Crystal	Symmetry	Case	Method	Remark	Result
tetragonal Sr<sub>3</sub>Sc<sub>2</sub>O<sub>5</sub>Te	P4/mmm, No. 123	-	r2SCAN meta-GGA	-	hole effective mass (harmonic mean over directions) 0.659 m_0; G<sub>H</sub> 49.15 GPa; VRH-averaged elastic modulus E 124.5 GPa; elastic constant C<sub>11</sub> 177.2 GPa; elastic constant C<sub>12</sub> 94.91 GPa
monoclinic La<sub>4</sub>SiGeBr<sub>4</sub>	P2/m, No. 10	-	rev-vdW-DF2	doubtful	hole effective mass (harmonic mean over directions) 0.825 m_0
K2NiF4-type calcium orthosilicate	-	at 16 GPa	DFT (PBEsol)	-	hole effective mass (harmonic mean over directions) 1.025 m_0
monoclinic C<sub>18</sub>H<sub>14</sub>N<sub>2</sub>O<sub>2</sub>Te<sub>2</sub>	P2<sub>1</sub>/c, No. 14	-	rVV10	doubtful	hole effective mass (harmonic mean over directions) 2.582 m_0
Pb3SnTi2O9	Pm	-	r2SCAN meta-GGA	doubtful	hole effective mass (harmonic mean over directions) 0.618 m_0
monoclinic lead manganese tungstate	P2<sub>1</sub>/c, No. 14	-	r2SCAN meta-GGA	not the ground state; doubtful	hole effective mass (harmonic mean over directions) 0.862 m_0
C10H5ClO3	P-1	at 2 GPa	HSE06+D3(BJ)	doubtful	hole effective mass (harmonic mean over directions) 5.824 m_0
rhombohedral GdCuSTe	R-3m, No. 166	+1% uniaxial strain along [0001]	EV93	-	hole effective mass (harmonic mean over directions) 0.583 m_0; maximum local spin moment 6.737 μ_B